{"formula": "AlB2-type hafnium diboride", "sg": "P6/mmm, hexagonal", "xc": "DFT-PBEsol", "phonon-limited resistivity at 300 K [μΩ cm]": 4.8, "measured": "resistivity 9.09 μΩ cm"}
{"formula": "RbSb3Se5", "sg": "Pnma, orthorhombic", "xc": "r2SCAN, of the electrons alone", "birefringence": 0.795, "refractive index": 3.440}
{"formula": "V2OsSi", "sg": "Ama2", "xc": "PBEsol, harmonic", "lowest optical phonon at Γ (negative if imaginary) by PBEsol [cm⁻¹]": 121, "highest phonon at Γ without the LO shift by PBEsol [cm⁻¹]": 404, "lowest phonon among the waves that double the cell (negative if imaginary) by PBEsol [cm⁻¹]": 96, "most imaginary phonon (negative, or 0 if there is none) by PBEsol [cm⁻¹]": 0, "top of the phonon spectrum by PBEsol [cm⁻¹]": 428, "mean phonon frequency by PBEsol [cm⁻¹]": 253}
{"formula": "K2BaI4", "sg": "I-42d, tetragonal", "xc": "r2SCAN+rVV10", "magnetic moment [μB per atom]": 0.00}
{"formula": "HgZn2(PO4)2", "sg": "P-1, triclinic", "xc": "HSE06, on the structure from r2SCAN", "electronic permittivity in HSE06": 2.58}
{"formula": "NbCrSi", "sg": "P-62m, hexagonal", "xc": "DFT-PBE", "magnetic moment [μB per atom]": 0.00}
{"formula": "indium monochloride", "sg": "Cmcm, orthorhombic", "xc": "r2SCAN+rVV10", "magnetic moment [μB per atom]": 0.00}
{"formula": "CsBiF4", "sg": "P21, monoclinic", "xc": "HSE06+D3", "calculated least direct gap [eV]": 6.41, "density [g/cm³]": 5.76}
{"formula": "Y4NiZn3", "sg": "Im-3m", "xc": "DFT-r2SCAN", "volume [Å³ per atom]": 21.7}
{"formula": "In2NbS2", "sg": "R3m, rhombohedral", "xc": "r2SCAN+rVV10", "lowest optical vibration at Γ [cm⁻¹]": 21, "highest vibration at Γ, without the longitudinal shift [cm⁻¹]": 438}
{"formula": "cubic barium difluoride", "sg": "Fm-3m, cubic", "xc": "r2SCAN, of the electrons alone, at long wavelengths", "refractive index": 1.507, "birefringence": 0.000, "measured": "refractive index 1.475 (at 589 nm, 298 K)"}
{"formula": "trilithium hexafluoroferrate", "sg": "Fm-3m, cubic", "xc": "r2SCAN+U", "formation energy [eV per atom]": -2.76}